Simulation summary

DFT (r2SCAN) gives Hg3 Pb1 in Pm-3m, No. 221 a magnetization M of 0.00 Bohr magnetons per atom.